bare amorphous InGaZnO4, surface O atom (bonded to Ga, and to Si of the adsorbate; 0.3 Å above the adsorbate-free surface's top heavy atom) beside reacted SiH(NMe2)3 (split into C6H18N3Si (on O and Zn) and H (on Ga)), coverage 0.86 per nm² by r2SCAN+rVV10 (remark: one small patch, and a learned potential made the glass; other products may be lower) -> bond length O-Ga 1.81 Å, bond length O-Si (to the adsorbate) 1.60 Å
GaAs(110), with one OH on each top Ga and one H on each top As, surface O atom (bonded to Ga, and to Si of the adsorbate; 0.1 Å below the adsorbate-free surface's top heavy atom) beside the adsorbed product of the step O-H* + SiMe3(NMe2) → O-SiMe3* + HNMe2, coverage 0.74 per nm² by r2SCAN+rVV10 (remark: the surface is metastable, as it has a lower form; the product may have lower forms) -> bond length O-Ga 1.80 Å, bond length O-Si (to the adsorbate) 1.64 Å
bare β-Ga2O3(010), surface O atom (bonded to Ga, and to Mo of the adsorbate; 0.4 Å above the adsorbate-free surface's top heavy atom) beside the adsorbed product of the step MoO2Cl2 → MoO2Cl* + Cl*, coverage 0.73 per nm² by r2SCAN+rVV10 (remark: the surface is metastable, as it has a lower form; the product may have lower forms) -> bond length O-Ga 1.85 Å, bond length O-Mo (to the adsorbate) 1.84 Å